Computed values

## MgYPd2 (space group P4/mmm)
PET-OMat-S (machine-learned potential) results
bulk modulus K: 85 GPa

## ScMgPt2Al (space group I-4m2)
hybrid DFT (HSE06) results
bulk modulus K: 119 GPa

## HSbS2 (space group C2/m)
PBEsol+D3(BJ) results
bulk modulus K: 30 GPa

## Sc3AlN (space group P63/mmc)
hybrid DFT (HSE06) results
bulk modulus K: 88 GPa

## MoNb (space group Fd-3m)
PET-OMAD-S (machine-learned potential) results
bulk modulus K: 203 GPa

## DySc4 (space group I4/mmm)
MACE-MPA-0 (machine-learned potential) results
bulk modulus K: 49 GPa

## Sc2SbSe (space group R-3m)
DFT (LDA) results
bulk modulus K: 86 GPa

## Ti4CoSi (space group I422)
MACE-MPA-0 (machine-learned potential) results
bulk modulus K: 148 GPa

## Mn2Bi (space group P4/nmm)
SevenNet-l3i5 (machine-learned potential) results
remark: not the ground state
bulk modulus K: 37 GPa

## CaZn2WO6 (space group R3)
MACE-MPA-0+D3(BJ) (machine-learned potential) results
bulk modulus K: 135 GPa

## NaCdBi (space group F-43m)
DFT (PBEsol) results
bulk modulus K: 32 GPa

## Ta2V2CN3 (space group P3m1)
DFT (PBEsol) results
bulk modulus K: 336 GPa